Computed values

[RPBE//rev-vdW-DF2] SiFCH3* fragmentation step giving CH3* + SiF* on an Mo(110) slab: reaction barrier measured from the adsorbed reactant = 0.37 eV
[HSE06 on r2SCAN geometries] amorphous indium gallium oxide with an atomic In:Ga ratio of 1:1, In atom (bonded to 5 O at 2.05 to 2.19 Å) (the higher in coupling of 2 such), quenched sample no. 3, free of defects (remark: such values missed their lab check, which had only other elements; a learned potential made the glass): ¹¹⁵In quadrupole coupling C_Q (eQV_zz/h) = 275 MHz
[CCSD(T)//ωB97X-D3(BJ)] the gas-phase dissociative electron attachment e⁻ + AlH3(NEtMe2) → AlH2(NEtMe2) + H⁻ (remark: not checked against measurements): 0 K thermochemical limit for the reaction = 3.03 eV
[PBEsol (partly with r2SCAN force constants) + T-matrix and Boltzmann transport] zinc-blende gallium phosphide (#216), C at the Ga position (C_Ga), charge state -1, off-center C, free-carrier scattering neglected, defect concentration 1×10²⁰ cm⁻³ (remark: the same calculation in r2SCAN missed its lab check on dopants that give free carriers; the defect's scattering is probably a little low; from a small supercell, whose images affect the defect strongly): LTC at 300 K with the defect modelled solely by changes in interatomic force constants = 36.8 W m⁻¹ K⁻¹
[r2SCAN] amorphous InGaZnO4 of low density (4.75 g/cm³), O atom (neighbours Zn at 1.94 Å (which has 4 O), Ga at 1.95 Å (4 O), In at 2.13 Å (5 O), In at 2.44 Å (5 O); 2.93 Å from the defect) at an O vacancy (charge +1; the missing O was bonded to 1 In and 3 Zn; nearest metals In at 2.1 Å, Zn at 2.1 Å, Zn at 2.4 Å, Zn at 3.0 Å and Zn at 3.1 Å) (remark: not checked against measurements; a learned potential made the glass; it may ionize in a larger cell; this form is never the stable one in HSE06): ¹⁷O isotropic hyperfine coupling constant = -75.8 MHz, smallest-magnitude principal value of the ¹⁷O hyperfine tensor = -70.0 MHz, ¹⁷O hyperfine principal value (intermediate in magnitude) = -70.4 MHz, ¹⁷O hyperfine principal value (largest in magnitude) = -87.1 MHz
[HSE06 ΔSCF] amorphous SiO2 on amorphous InGaZnO4 (model 2), O atom (bonded to 2 Si at 1.54 to 1.66 Å with an angle of 160°; 2.4 Å from the defect's centre; 2.8 Å into the amorphous SiO2 from the interface) at an O vacancy (charge +2; 0.4 Å into the amorphous SiO2 from the interface) in a stack (remark: atoms' shifts narrowly missed their lab check; one small model of the interface; includes a wider rearrangement of the stack; includes this model's interface dipole): O 1s core-level shift with respect to the mean binding energy in the interior of a-InGaZnO4 without the defect = 4.32 eV
[r2SCAN+rVV10//rev-vdW-DF2] CHCCHCO* on Si-terminated CoSi2(111) (remark: the same calculation in rev-vdW-DF2 missed its lab check): surface binding energy of the adsorbate, E_b (negative if bound) = -3.57 eV, formation energy taking CH4(g), H2O(g) and H2(g) as reference states = 5.92 eV
[r2SCAN with half a core hole] non-crystalline In–Ga–Zn oxide with [In]:[Ga]:[Zn] = 2:2:1, O atom (of a hydroxyl; neighbours Zn at 1.99 Å (which has 4 O), In at 2.16 Å (6 O), In at 2.51 Å (6 O); H at 0.971 Å; 0.97 Å from the defect) at interstitial H (charge +1; as a hydroxyl; nearest metals Zn at 2.3 Å, In at 2.5 Å, Zn at 2.6 Å, In at 2.6 Å and In at 2.8 Å), spectrum broadened by 1 eV, photon energies calibrated using the experimental ZnO peak (remark: not checked against measurements; a learned potential made the glass): O K-edge XANES peak height (absolute cross section, peak 1 of 2) = 1.23 Mb, σ_peak (O K-edge, 2nd of 2 peaks) = 1.08 Mb
[r2SCAN] Hf,C-codoped wurtzite Al0.75Sc0.25N with 8.33% of the cation sites occupied by Hf and 8.33% of the anion sites by C, stress-free, Al32Sc12Hf4C4N44 SQS supercell, one configuration (remark: the same calculation in r2SCAN+rVV10 missed its lab check): ε∞ (E ⊥ c) = 5.27, optical dielectric constant along the c-axis = 5.72
[ωB97M-V/C-PCM//B3LYP-D4] reaction of aqueous HF with Si(GeH3)2F-H (a cluster model of SiGe) that breaks the Si-H bond, with 3 extra explicit water molecules and 1 M etchant, via an associative route (remark: this method missed its lab check): free energy of the pre-reaction complex with respect to the isolated reactants at 25 °C = 34.0 kJ mol⁻¹, ΔG‡(TS1) vs. separated reactants (Si–F formation + H transfer, 25 °C) = 37.7 kJ mol⁻¹, Gibbs free energy of the intermediate (adduct) relative to the separated reactants at 25 °C = 42.5 kJ mol⁻¹, relative Gibbs energy of TS2 (Si-H cleavage and H transfer, 25 °C, separated reactants = 0) = 71.7 kJ mol⁻¹, product-complex free energy at 25 °C, referenced to the free reactants = -63.2 kJ mol⁻¹
[LAK] O interstitial in a Pt(111)/monoclinic HfO2(010)/Pt(111) stack, interface 2, 1.9 Å from the electrode's surface plane, 9.4×10¹³ /cm² (remark: one site in one model; run without spin; not checked against measurements): defect formation energy at the electrode Fermi level, referenced to O2 molecules = -2.49 eV
[HSE06-D3(BJ)//r2SCAN+rVV10] methylated amorphous SiO2 (a model of SiOCH), with 2.8 Si-CH3 and 1.4 OH per nm², reaction O-H* + Ru(dmpd)2 → O-Ru(dmpd)* + Hdmpd (Ru(dmpd)2 = bis(2,4-dimethylpentadienyl)ruthenium) at a full inhibitor layer of bis(dimethylamino)dimethylsilane (bound by SiMe2(NMe2)2 + H* → SiC4H12N* + C2H7N; 0.7 per nm²), 1.45 nm² cell (remark: not checked against measurements; a higher saddle may lie on the way; from a constrained structure, not a true saddle; one patch of a glass that a learned potential made; the slab may have a lower form; the true top may be higher): transition-state energy referenced to the reactants at infinite separation = 2.20 eV, barrier height measured from the adsorbed state = 3.01 eV, transition-state energy difference between the inhibited and uninhibited surfaces (inhibited − uninhibited, each at its best site) = 1.85 eV
[one-shot HSE06 on r2SCAN+rVV10 orbitals and geometries] a free-standing (101) film of 6 cation layers cut from tetragonal (P42/nmc) HfO2, indexed on a 3.6 × 3.6 × 5.2 Å cell, with 2 H2O taken up on each face per 45 Å² cell (remark: the same calculation in r2SCAN+rVV10 missed its lab check): surface energy σ (mean of both faces, relative to the crystal and free H2O at 0 K) = 0.22 J/m2, ΔE_ads per H2O vs. the bare slab (exothermic if negative) = -1.369 eV
[scalar-relativistic PBE0] free pair of neutral lanthanum and hafnium atoms, pair energy minus the sum of the isolated-atom energies, lowest state found (remark: not checked against measurements; lacks spin-orbit coupling, which matters here): V(r = 1.1 Å) = 192.0 eV, V(r = 1.2 Å) = 124.5 eV, V(r = 1.3 Å) = 81.61 eV, V(r = 1.4 Å) = 53.09 eV, V(r = 1.5 Å) = 34.32 eV, V(r = 1.6 Å) = 21.68 eV
[rev-vdW-DF2] clean cobalt (0001) surface, ordered monolayer of the phosphonic acid C11H23O3P (R-PO(OH)2 → RPO3H* + ½ H2, R = undec-10-enyl), molecules packed at 3.17 per nm², 1 to a cell: number of gauche defects in the tails = 0 per cell, average number of bonds between adsorbate and surface, N_b = 2 per molecule, average O(molecule)–Co(surface) bond distance = 1.99 Å
[r2SCAN-D4/SMD//B3LYP-D4] combined attack of HF and H3O⁺ on GeH3-OH with Ge–O bond breaking in aqueous medium, 3 extra explicit H2O, [preassociated etchant] = 1 M, associative mechanism (remark: this method missed its lab check; in ωB97M-V/SMD it lies below a neighboring minimum, so is no barrier from that side): ΔG‡(TS1) vs. separated reactants (Ge–F formation + H transfer, 25 °C) = 15.7 kJ mol⁻¹